Computed values

Task: estimate the r2SCAN with HSE06's edges result for rhombohedral calcium hafnium oxide (CaHfO<sub>3</sub>) (space group #148) (partner: Ru(0001)).
Answer: Schottky barrier for electrons against Ru(0001) by r2SCAN with HSE06's edges 2.57 eV and Schottky barrier for holes against Ru(0001) by r2SCAN with HSE06's edges 4.11 eV